Zr2SiN [P6_3/mmc]
functional: r2SCAN
bulk resistivity at room temperature: 28.0 μΩ cm

BePt2Mg [P4/mmm]
functional: PBEsol
bulk resistivity at room temperature: 3.8 μΩ cm